First-principles data

- NaRbFrSb (P-3m1, #164): PBEsol Voigt–Reuss–Hill shear modulus 7.15 GPa, E_Hill 17.78 GPa, elastic stiffness constant C11 25.64 GPa, elastic stiffness constant C12 8.68 GPa, elastic stiffness constant C13 7.75 GPa
- Sc2AsSb (Fd-3m, #227): SevenNet-l3i5 (machine-learned potential) cell volume per atom 22.9 Å³/atom
- La3Cu2Zn4 (C2/m): PBEsol average DOS within approximately ±0.2 eV of the Fermi level 0.766 states/eV per atom
- NiRuTaSi3 (R3m, #160): LAK theoretical energy gap 0.00 eV
- NiPtFe2Si4 (Amm2, #38): PET-OMat-S (machine-learned potential) heat of formation -0.39 eV atom⁻¹
- Zn4CdSeTe4 (Cm, #8): optB88-vdW theoretical energy gap 0.28 eV
- NaScS2O8 (C2/m, #12): r2SCAN theoretical energy gap 4.69 eV
- Bi2Ag3 (C2/m, #12): PBEsol average DOS within approximately ±0.2 eV of the Fermi level 0.367 states/eV per atom
- Sr2AuZn (P21/m), +0.75% biaxial strain in the (001) plane: r2SCAN a 6.343 angstrom, lattice parameter b 4.555 angstrom, c-axis length 8.965 angstrom, volumetric mass density 5.950 g/cm³, avg. NN distance rNN 2.989 angstrom, minimum first-shell coordination distance d_min of Zn 2.693 angstrom
- PtIr3Nb4 (P2/m, #10): PET-MAD-S 1.6 (machine-learned potential) heat of formation -0.61 eV atom⁻¹
- IrO3 (R-3c), +2% biaxial strain in the (11-20) plane: LDA average DOS within approximately ±0.2 eV of the Fermi level 0.523 states/eV per atom
- IrC6N6H3 (P-31m, #162): r2SCAN heat of formation 0.17 eV atom⁻¹
- CdLi2SiS2Se2 (Pm, #6): HSE06 median of the optical transition energies 7.400 eV
- Ca4N2HCl (R-3m, #166): PBEsol electron effective mass m* 0.77 mₑ
- PbLa2I2 (R-3m, #166), +1% biaxial strain in the (001) plane: HSE06+D3 theoretical minimum vertical band gap 0.939 eV, median of the optical transition energies 2.999 eV, strain energy 1.320 meV per atom, mean in-plane stress σ∥ (positive = tensile) 0.583 GPa
- Au2CdSiSe3Te (Cm), at 0.5 GPa: SevenNet-l3i5 (machine-learned potential) bulk modulus B 22 GPa
- SnMgSb2 (I-42d, #122): PBEsol bulk modulus B 39 GPa
- Co6FeMn (Cmmm, #65): PBEsol (remark: doubtful) a 4.910 angstrom, lattice parameter b 13.78 angstrom, c-axis length 2.446 angstrom, volumetric mass density 9.317 g/cm³, avg. NN distance rNN 2.439 angstrom
- titanium aluminium carbide 312 (P63/mmc, #194), -3% biaxial strain in the (11-20) plane: LDA average DOS within approximately ±0.4 eV of the Fermi level 0.330 states/eV per atom
- Cu5Ir (Cmmm, #65), on the lattice of IrNi5: r2SCAN average DOS within approximately ±0.2 eV of the Fermi level 0.444 states/eV per atom
- Zr3TiSSe7 (P3m1, #156), +1.2% biaxial strain in the (0001) plane: HSE06+D3 theoretical minimum vertical band gap 0.968 eV, strain energy 3.101 meV per atom, mean in-plane stress σ∥ (positive = tensile) 1.637 GPa
- In7GaAs4Bi4 (Pm), -0.5% uniaxial strain along [010]: r2SCAN strain energy 0.136 meV per atom, uniaxial stress (+ tensile, − compressive) -0.264 GPa
- Ga2Ru8TaZr5 (P2/m, #10), +1.6% biaxial strain in the (100) plane: r2SCAN a 7.720 angstrom, lattice parameter b 4.572 angstrom, c-axis length 7.930 angstrom, volumetric mass density 10.01 g/cm³, avg. NN distance rNN 2.694 angstrom, minimum first-shell coordination distance d_min of Ta 2.672 angstrom
- Zr6C (P-31m, #162): HISS theoretical energy gap 0.00 eV
- AlCd3Pt4 (I4/mmm, #139): HSE06 lowest ω_opt(Γ) (< 0 if imaginary) 65.64 1/cm
- NiCoTi2Si2 (R3m, #160): PET-OMat-S (machine-learned potential) heat of formation -0.39 eV atom⁻¹
- La2Pd4In3Si (P-4m2): MS-PBEl (remark: doubtful) average DOS within approximately ±0.2 eV of the Fermi level 0.567 states/eV per atom
- FeIr8 (I4/mmm), +1% biaxial strain in the (001) plane: r2SCAN a 8.200 angstrom, c-axis length 3.794 angstrom, volumetric mass density 20.75 g/cm³, avg. NN distance rNN 2.703 angstrom, minimum first-shell coordination distance d_min of Ir 2.699 angstrom, maximum first-shell bond length around iridium 2.743 angstrom
- SrSi4O9 (P-6c2): rigid-ion Morse (force field) (remark: without LO-TO splitting) ω_max(Γ) 1052 1/cm
- titanium(IV) selenide, ultrathin sheet: r2SCAN+SOC average DOS within approximately ±0.2 eV of the Fermi level 0.266 states/eV per atom
- carbon ditelluride (R-3m, #166): HSE06+D3 cell volume per atom 40.2 Å³/atom
- NiPd2In3 (P3m1): r2SCAN cell volume per atom 18.5 Å³/atom